1. bare AlN(0001) with a (2×2) Al adatom reconstruction, neutral P atom on N's site, 1.00 nm² supercell: rev-vdW-DF2//r2SCAN+rVV10 (remark: r2SCAN+rVV10 missed its lab check; includes a rearrangement of the surface) segregation energy from the sixth atomic layer to the fourth atomic layer (negative if favourable) -0.57 eV
2. the reaction Ir(cod)(Cp)* → Ir(Cp)* + cod* on Ir(111) precovered with 1.2 (Cp) per nm², 1.61 nm² cell, cod: 1,5-cyclooctadiene: harmonic transition-state theory on optB88-vdW//rev-vdW-DF2 (remark: the same calculation in rev-vdW-DF2 missed its lab check on clean surfaces' barriers; a stray imaginary mode, so a lower structure may lie near; DFT didn't follow the whole path; may be too fast, as any rise to the separated fragments isn't counted) log10 k_fwd (s⁻¹) at 200 °C -8.3, log10 k_fwd (s⁻¹) at 300 °C -4.4, log10 k_fwd (s⁻¹) at 400 °C -1.7, log10 of the probability of reaction per impinging gas molecule at 300 °C, provided the layer does not block it -11.3
3. slab model of the tetragonal ZrO2 (101) surface (P42/nmc, free-standing, 6 cation layers), Miller indices based on a 3.6 × 3.6 × 5.2 Å unit cell, unpassivated, 1 Mg_Zr + 1 V_O per 45 Å² cell, Mg in the surface cation layer: r2SCAN on r2SCAN+rVV10 geometries (remark: not checked against measurements) Mg solution energy with rocksalt MgO as source and monoclinic ZrO2 as sink 0.188 eV per Mg, doping-induced shift of the dopant-side vacuum level relative to the far-side vacuum level -0.21 eV
4. an extra He atom in amorphous Ta36Si14N50, in one cell, at the most stable site, with nearby atoms N 2.31, Ta 2.34, N 2.35, N 2.44, N 2.45, Ta 2.73 Å away, without zero-point energy: r2SCAN (remark: not checked against measurements; the glass itself settled at a site, which makes this unsure; a most stable site has a host atom moved to another place, and a lower one may have been missed; a learned potential made the glass) solution energy of helium at the most stable site per atom, w.r.t. He gas 0.82 eV
5. oxidative addition reaction Pt(CH3)2(CO) + SiH2Cl2 → Pt(SiH2Cl)(CH3)2Cl(CO) in the gas phase: PBE0-D3(BJ)//ωB97X-D3(BJ) (remark: the same calculation in ωB97M-V missed its lab check on transition metals' reaction enthalpies) enthalpy of reaction at 298 K -41.1 kJ/mol
6. amorphous Ga-Zn mixed oxide with a molar Ga-to-Zn ratio of 2:1, Ga atom (bonded to 4 O at 1.82 to 1.87 Å), defect-free, melt-quenched sample 8: LAK on r2SCAN geometries (remark: such values missed their lab check; a learned potential made the glass) gallium-71 quadrupolar coupling C_Q -14.5 MHz
7. HfO2 in Pca21, N on O's site next to N on O's site, charge +3, spin 1/2, on the O site with 3 Hf at a mean 2.10 Å and the O site with 4 Hf at a mean 2.18 Å, about C1 symmetry, nucleus: Hf with 6 O at 1.96 to 2.35 Å and 2 N at 2.21 to 2.70 Å, 2.7 Å from the atom with the most spin: HSE06 (remark: the electron may be partly the host's own; the isotropic part lacks core polarization) isotropic hyperfine coupling constant of ¹⁷⁷Hf 67.8 MHz, ¹⁷⁷Hf anisotropic hyperfine parameter b (A∥ = a + 2b) 6.88 MHz
8. β-Si3N4(0001) with 6.0 NH2 and 6.0 NH per nm², reaction N-H* + YCp3 → N-Y(C5H5)2* + CpH (first ligand exchange), 1.50 nm² cell: HSE06-D3(BJ)//r2SCAN+rVV10 (remark: r2SCAN+rVV10 missed its lab check on barriers) E(TS) − E(adsorbed reactants) 1.79 eV, ΔE‡ relative to separated reactants 0.64 eV, reverse energy barrier from the product state before desorption 0.78 eV, overall barrier for reaction and desorption, taken as the largest uphill energy difference from any earlier to any later state 1.79 eV
9. thermal ALD of W on W(110) from WCl6, then B2H6, doses: 10 Pa for 2 s then 100 Pa for 10 s, with 5 s purges: a mean-field microkinetic model on optB88-vdW//rev-vdW-DF2 (worse than guessing on published processes) (remark: this model missed its lab check) lower bound of the atomic layer deposition temperature window, scanned over 50–400 °C 200 °C, upper edge of the ALD window within the scanned range of 50 to 400 °C 400 °C
10. interstitial O near the interface of amorphous ZrO2 on amorphous Al2O3, 1.2 Å into the amorphous Al2O3 from interface 2, bonded to 1 Al + 1 O + 1 Zr at charge 0, bonded to 2 Al + 1 Zr at charge -2, Fermi level at the VBM of amorphous ZrO2, against O2 molecules: HISS (remark: one site in one model; not checked against measurements) ΔEf, charge state 0 0.54 eV, ΔEf, charge state -1 3.75 eV
11. aqueous oxidation of the Si-Si bond of SiH2(NH2)-SiH3 (a cluster model of silicon-rich nitride) by H2O2, with 3 extra water molecules treated explicitly, 1 mol L⁻¹ etchant, oxidation via a multistep mechanism: PBE0-D3(BJ)/SMD//B3LYP-D4 (remark: this method missed its lab check) Gibbs energy change ΔG for forming the prereaction complex from the separated reactants at 25 °C 13.0 kJ/mol, Gibbs free energy of the first intermediate (bond intact) relative to the separated reactants at 25 °C 46.4 kJ/mol, Gibbs energy of TS II relative to the separated reactants, Si–O bond formation and Si–O bond cleavage, 25 °C 58.3 kJ/mol, G(INT2, adduct) − G(separated reactants) at 25 °C -16.2 kJ/mol, Gibbs energy of the third transition state relative to the separated reactants (2 Si-O bonds form, Si-Si breaks and O-O breaks, 25 °C) 35.3 kJ/mol, ΔGPC relative to isolated reactants (T = 25 °C) -518.9 kJ/mol
12. AlP (F-43m) with Ge on 1.56% of the P sites (3.8×10²⁰ cm⁻³), periodic array of neutral dopants, at the undoped r2SCAN lattice, site symmetry 3m, no spin-orbit coupling: r2SCAN (remark: not checked against measurements; another form is close in energy, and other methods may prefer it; the valence band edge is ill-defined) shift on doping of the fourth-lowest level into which the valence band edge splits (majority spin) 0.221 eV, spectral weight of the fourth-lowest level into which the valence band edge splits (majority spin) 31 %
13. amorphous In-Ga mixed oxide with a molar In-to-Ga ratio of 1:1, O atom (bonded to 2 In and 1 Ga; 2.18 Å from the defect) at an O vacancy holding one H (charge -1; as H on metal; the missing O was bonded to 1 In and 3 Ga; nearest metals In at 1.5 Å, Ga at 1.7 Å, Ga at 2.1 Å, Ga at 2.7 Å and Ga at 3.0 Å): r2SCAN (remark: such values missed their lab check; a learned potential made the glass; metals trap two of the electrons, and in HSE06 such forms are almost never as stable as charge +1; includes a lasting rearrangement of the glass; the sign means little, as η is near 1) ¹⁷O quadrupolar coupling constant C_Q -5.66 MHz, quadrupolar asymmetry parameter ηQ 0.91
14. elementary step cyclo[CCH(O)CH2CH2CCHCH2CH2]* → cyclo[CCH(O)CH2CH2CCHCHCH2]* + H* on the Rh(100) surface: r2SCAN+rVV10//rev-vdW-DF2 (remark: the same calculation in rev-vdW-DF2 missed its lab check; the path may rise further; only an estimate, as no saddle converged) forward activation barrier from the adsorbed reactant 0.26 eV
15. S diffusion along the coincidence interface of Rh(111) with bcc Ta(110), CSL-type match of 6:5 surface cells, in-plane rotation 19.5°, Ta strain -0.4% and -2.4%: PBEsol (remark: the same calculation in r2SCAN missed its lab check; an idealized interface; may depend on the cell's width; metastable, as the host can rebuild around the defect) energy of the S–vacancy pair on the Rh lattice sites above the S ground-state configuration there 0.98 eV
16. an adatom of Ag on free-standing monolayer InSe: HSE06 (remark: such sites, shapes and spins missed their lab check) out-of-plane height of Ag above the monolayer's outer atomic plane in the 0 charge state 1.62 Å, Bader charge of the Ag atom in charge state 0 0.32 e, overall spin moment when the charge is -1 0.0 μ_B, nearest-neighbour Ag–Se distance in charge state -1 2.44 Å, Bader charge of the Ag atom in charge state -1 0.20 e
17. 4H-SiC(0001), with one OH on each top Si atom, ordered monolayer of the silanetriol C11H24O3Si (O-H* + R-Si(OH)3 → O-Si(OH)2R* + H2O, R = undec-10-enyl), 4.88 molecules per nm², 2 per cell: rev-vdW-DF2 (remark: not checked against measurements; on the hexagonally stacked one of this polytype's two terraces; the silanes aren't cross-linked) average reaction energy per adsorbate (uncoated surface and gas as reference, negative = favourable) -0.66 eV, area-normalized reaction energy with respect to the uncoated substrate and the vapor (negative values favorable) -3.2 eV/nm²
18. amorphous Ru65Ta35, melt-quenched: PBEsol (remark: a learned potential made the glass) Ta–Ta distance of closest approach 2.68 Å, shortest Ta–Ru distance 2.39 Å, Ru–Ru distance of closest approach 2.34 Å
19. amorphous In-Zn mixed oxide with a molar In-to-Zn ratio of 1:3, In atom (with a share of the trapped electrons; neighbours O at 2.16, 2.23, 2.25, 2.37 and 2.56 Å; nearest metal Zn at 2.91 Å; 3.02 Å from the defect) at interstitial H (charge -1; as a hydroxyl; nearest metals In at 2.4 Å, In at 2.5 Å, Zn at 2.6 Å, Zn at 2.8 Å and In at 3.0 Å): r2SCAN (remark: not checked against measurements; a learned potential made the glass; it may ionize in a larger cell; metals trap two of the electrons, and in HSE06 such forms are almost never as stable as charge +1; without the cell's charged background, about 0.2 eV higher per unit of positive charge; with the core hole its sign may differ) initial-state In 1s core-level shift (CLS) from the mean In binding energy in the defect-free film 0.24 eV, initial-state In 1s core-level binding energy shift relative to the same atom in the defect-free structure 0.14 eV
20. Si(CH3)2(N(C(CH3)(NCH(CH3)2))(CH(CH3)2)) adsorbed on Co(0001): rev-vdW-DF2 (remark: this method missed its lab check) formation energy (gas-phase reference states: CH4, NH3, SiH4, H2) 5.12 eV
21. the reaction NH3* → NH2* + H* on Si-terminated Mo5Si3(110): rev-vdW-DF2 length of the breaking N-H bond in the transition state 1.44 Å, rigid-slab imaginary frequency at the first-order saddle point, given as a positive number 1220 1/cm, net Bader charge on the adsorbate in the activated complex -0.25 e, ZPE correction to the forward barrier -0.15 eV
22. bare (110)-oriented tantalum surface, ordered monolayer of the phosphonic acid C11H23O3P (R-PO(OH)2 → RPO3H* + ½ H2, R = undec-10-enyl), molecules packed at 3.72 per nm², 2 to a cell: rev-vdW-DF2 (remark: this kind of calculation missed its lab check; such changes were mostly too negative) coating-induced work function change -2.12 eV
23. diffusion of the interstitial O along the coincidence interface of IrAl(110) with O-terminated α-quartz SiO2(0001), surface cell ratio 10:6, misorientation 0°, ε1 = 1.4% and ε2 = -0.6% in SiO2: r2SCAN (remark: this method missed its lab check; an idealized interface; metastable, as the host can rebuild around the defect) E_segr vs the same defect in bulk IrAl (<0 = bound) -3.87 eV
24. SiH3(NMe2) adsorbed on α-cristobalite SiO2(101) with 4.9 NH2 per nm², molecular adsorbate, areal density 0.61 nm⁻²: ωB97M-V//r2SCAN+rVV10 (remark: not checked against measurements; the surface is metastable, as it has a lower form) adsorption energy, negative when adsorption is favourable -0.54 eV